First-principles data

Within r2SCAN+D3(BJ), V_Sn^0 (site 1 of 2) in Sn2WMoS8 in P3m1 (36-atom supercell, referenced to the pure elements) is found to have a ΔEf of 3.91 eV.
Within r2SCAN+SOC, In_Sb^0 (site 4 of 5) in In5AlAsSb5 in Cm (36-atom supercell, referenced to the pure elements) (remark: doubtful: it includes the strain energy of another functional's geometry) is found to have a ΔEf of 1.62 eV.
Within PBEsol, V_Mn^0 in Mn2Au3 in Fmmm (30-site supercell, μ_Mn at the Mn-rich limit) is found to have a ΔEf of 0.77 eV.
Within r2SCAN, a neutral Mn-on-S antisite in BaMnS2O8 in R-3 (36-atom cell, from the pure elements) (remark: doubtful) is found to have a ΔEf of 0.97 eV.
V_Cu^0 in RhCuZn6 in Pmm2 (32-atom supercell, referenced to the pure elements) was studied in LDA (remark: doubtful: it includes the strain energy of another functional's geometry), where its ΔEf equals 1.29 eV.
Within r2SCAN, V_As^0 (site 4 of 5) in GaAl5As5Sb in Pm (48-atom supercell, referenced to the pure elements) is found to have a ΔEf of 4.56 eV.
A neutral W interstitial in NbWS2Se2 in P3m1 (48-atom cell, from the pure elements) was studied in rVV10, where its ΔEf equals 4.97 eV.
Within PBEsol, V_Zn^0 in CdZn4Te5 in I-4 (30-atom supercell, referenced to the pure elements) is found to have a ΔEf of 2.28 eV.
Within HSE06, a neutral In-on-Ga antisite (site 1 of 2) in In2GaAs3 in Pm (24-atom cell, from the pure elements) (remark: doubtful: it includes the strain energy of another functional's geometry) is found to have a ΔEf of 0.19 eV.
V_Cu^0 in Ir3Cu in P4/mmm (32-site supercell, μ_Cu at the Cu-rich limit) was studied in mBEEF (remark: doubtful: it includes the strain energy of another functional's geometry), where its ΔEf equals 2.02 eV.
Within r2SCAN+D3(BJ), a neutral vanadium interstitial in CsVI3 in P63/mmc (30-atom supercell, referenced to the pure elements) (remark: not the ground state) is found to have a ΔEf of 3.25 eV.
V_Cu^0 in Ra2CuPoO6 in Fm-3m (40-atom supercell, referenced to the pure elements) was studied in PBEsol (remark: doubtful), where its ΔEf equals 3.37 eV.